DFT results

formula  space group  case  theory  E<sub>vac</sub> − E<sub>F</sub> [eV]
O3-NaTiO<sub>2</sub>  -  (0001) face  r2SCAN  2.85
MgRh2Si  Fm-3m  (210) surface  r2SCAN  3.75
Y<sub>3</sub>Rh  Pnma, No. 62  (021) face  r2SCAN  3.14
MoGa<sub>2</sub>  Cmcm, No. 63  (010) face  r2SCAN+rVV10  4.36
MnFe4  Fmmm  (013) surface  r2SCAN  3.83
RhAu8  I4/mmm  (110) surface  r2SCAN  5.14
Hf<sub>5</sub>CuSn<sub>3</sub>  P6<sub>3</sub>/mcm, No. 193  (11-20) face  r2SCAN  4.28
Mn<sub>2</sub>Co<sub>3</sub>Si  P6<sub>3</sub>/mmc, No. 194  (11-20) face  r2SCAN  3.80
CaAg<sub>2</sub>Cd<sub>9</sub>  I4<sub>1</sub>/amd, No. 141  (110) face  r2SCAN  3.83
Li<sub>2</sub>PtIn<sub>8</sub>  P4/mmm, No. 123  (113) face  r2SCAN  4.05
LiBaN  P4<sub>2</sub>/mmc, No. 131  (001) face  r2SCAN  2.47
Y<sub>4</sub>Ni<sub>3</sub>C<sub>5</sub>  C2/m, No. 12  (201) face, no spin  r2SCAN  3.38
TbPt3Zn2(10-13) slab  P6_3/mmc, No. 194  -  r2SCAN  4.03
PtIn  C2/m, No. 12  (010) face  r2SCAN  4.60
Ti<sub>5</sub>RhSb<sub>2</sub>  I4/mcm, No. 140  (110) face  r2SCAN  4.12
CuAl2-type FeSn<sub>2</sub>  -  (101) face  r2SCAN  4.29
HfMnGe  Pnma, No. 62  (112) face  r2SCAN  4.20
Fe<sub>13</sub>Ge<sub>2</sub>  P-1, No. 2  (010) face  PBEsol  4.47
Ti<sub>4</sub>Cr<sub>2</sub>Ge<sub>5</sub>  Ibam, No. 72  (110) face, no spin  PBEsol  4.79
low-temperature Mn<sub>4</sub>Al<sub>11</sub>  -  (001) face  r2SCAN  4.32
Ti<sub>4</sub>Mn<sub>3</sub>Pt  Pmmm, No. 47  (112) face  r2SCAN  4.34
BaPd<sub>3</sub>P<sub>2</sub>  C2/m, No. 12  (10-1) face  r2SCAN  2.45
Zr<sub>2</sub>MnFe<sub>3</sub>  R-3m, No. 166  (21-31) face  r2SCAN  3.56
AcAgBi<sub>2</sub>  P4/nmm, No. 129  (201) face  r2SCAN+rVV10  3.87
Sc<sub>4</sub>ZnS<sub>2</sub>  Cmcm, No. 63  (130) face  r2SCAN  3.38
PtAs2  C2/c  (100) surface  r2SCAN  5.12
ErCoIn<sub>5</sub>  P4/mmm, No. 123  (102) face, no spin  r2SCAN  4.09
MnNi<sub>4</sub>  I4/m, No. 87  (121) face  r2SCAN  4.75
Ge<sub>3</sub>SiTe<sub>4</sub>  Pm-3m, No. 221  (110) face  r2SCAN+rVV10  4.11
SrIr<sub>2</sub>In<sub>5</sub>  Immm, No. 71  (011) face  r2SCAN  3.05
FeNiSi  Pnma, No. 62  (100) face  r2SCAN  4.16
Ti<sub>2</sub>Ta<sub>3</sub>W  P-1, No. 2  (2-11) face  r2SCAN  4.72